Computed values

Within DFT (r2SCAN), P-4m2 Si₃Ge with 7.5×10²⁰ Mg atoms/cm³ occupying 2.08% of the Si positions (ordered alloy, periodic array of neutral dopants, site beside 2 Si and 2 Ge, at the undoped r2SCAN lattice, site symmetry mm2, no spin-orbit coupling) (remark: not checked against measurements; its carriers are neither clearly free nor bound) is found to have a CBM energy of the doped crystal relative to the pristine CBM, after alignment at the host cores of 0.069 eV, a CBM spectral weight of 92 % and a Mg contribution to the conduction band minimum of 0.6 %.
InGaZnO4 (R3m) with Se on 1.56% of the O sites (7.7×10²⁰ cm⁻³) (crystal with Ga and Zn in separate layers, periodic array of neutral dopants, site beside 1 Ga and 3 Zn, at the undoped r2SCAN lattice, site symmetry 3m, no spin-orbit coupling) was studied in LAK on r2SCAN geometries (remark: not checked against measurements; another form is close in energy, and other methods may prefer it), where its CBM energy of the doped crystal relative to the pristine CBM, after alignment at the host cores equals 0.058 eV, its CBM spectral weight equals 98 % and its Se contribution to the conduction band minimum equals 0.7 %.
4H-SiC (P63mc) with Zn on 2.78% of the Si sites (1.3×10²¹ cm⁻³) (periodic array of neutral dopants, site beside 4 C (hexagonal), at the undoped r2SCAN lattice, site symmetry 3m, no spin-orbit coupling) was studied in HSE06 on r2SCAN geometries (remark: not checked against measurements; another form is close in energy, and other methods may prefer it), where its CBM energy of the doped crystal relative to the pristine CBM, after alignment at the host cores equals 0.125 eV, its CBM spectral weight equals 97 %, its Zn contribution to the conduction band minimum equals 0.9 % and its minority-minus-majority spin splitting of the conduction band minimum (CBM) equals 0.023 eV.
N-substituted γ-InSe (R3m, 6.25% N on the Se site, 1.1×10²¹ cm⁻³) (bulk layered crystal, periodic array of neutral dopants, site beside 3 In (in its layer's upper half, along z), at the undoped r2SCAN+rVV10 lattice, site symmetry 3m, no spin-orbit coupling) was studied in r2SCAN on r2SCAN+rVV10 geometries (remark: not checked against measurements; another form is close in energy, and other methods may prefer it; its carriers are neither clearly free nor bound), where its CBM energy of the doped crystal relative to the pristine CBM, after alignment at the host cores equals -0.191 eV, its CBM spectral weight equals 84 %, its N contribution to the conduction band minimum equals 3.6 % and its minority-minus-majority spin splitting of the conduction band minimum (CBM) equals 0.059 eV.
Within TASK on r2SCAN geometries, SiGe (F-43m) with Mn on 1.56% of the Si sites (3.7×10²⁰ cm⁻³) (ordered alloy, periodic array of neutral dopants, at the undoped r2SCAN lattice, no spin-orbit coupling) (remark: not checked against measurements; its carriers are neither clearly free nor bound) is found to have a CBM energy of the doped crystal relative to the pristine CBM, after alignment at the host cores of 0.033 eV, a CBM spectral weight of 97 %, a Mn contribution to the conduction band minimum of 1.6 % and a minority-minus-majority spin splitting of the conduction band minimum (CBM) of -0.020 eV.
P-substituted AlN (P63mc, N-site dopant fraction 2.78%, dopant concentration 1.3×10²¹ cm⁻³) (periodic array of neutral dopants, at the undoped r2SCAN lattice, no spin-orbit coupling) was studied in DFT (r2SCAN) (remark: not checked against measurements), where its CBM energy of the doped crystal relative to the pristine CBM, after alignment at the host cores equals 0.012 eV, its CBM spectral weight equals 92 % and its P contribution to the conduction band minimum equals 0.8 %.
Ce-doped α-Ga₂O₃ (R-3c) with 3.12% of the Ga sites substituted (1.3×10²¹ cm⁻³) (periodic array of neutral dopants, at the undoped r2SCAN lattice, no spin-orbit coupling) was studied in HSE06 on r2SCAN geometries (remark: not checked against measurements), where its CBM energy of the doped crystal relative to the pristine CBM, after alignment at the host cores equals 0.135 eV, its CBM spectral weight equals 93 %, its Ce contribution to the conduction band minimum equals 0.4 % and its minority-minus-majority spin splitting of the conduction band minimum (CBM) equals 0.001 eV.
Within TASK on r2SCAN geometries, P-doped InGaZnO₄ (R3m, 11.1% of Zn sites substituted, 1.4×10²¹ cm⁻³) (crystal with Ga and Zn in separate layers, periodic array of neutral dopants, at the undoped r2SCAN lattice, site symmetry m, no spin-orbit coupling) (remark: not checked against measurements; the host is distorted throughout the cell; another form is close in energy, and other methods may prefer it) is found to have a CBM energy of the doped crystal relative to the pristine CBM, after alignment at the host cores of 0.155 eV, a CBM spectral weight of 76 % and a P contribution to the conduction band minimum of 6.5 %.